DFT results

Compound & Case & Functional & Remark & Quadrupole coupling C_Q of ¹⁷O [MHz] \\
\hline
InGaZnO$_{4}$ in the amorphous phase & O atom (bonded to 1 In and 2 Ga; 3.45 Å from the defect) at an O vacancy (charge 0; the missing O was bonded to 3 In and 1 Zn; nearest metals Zn at 1.6 Å, In at 2.0 Å, In at 2.3 Å, In at 2.5 Å and Zn at 3.0 Å) & LAK on r²SCAN geometries & such values missed their lab check; a learned potential made the glass & 4.16 \\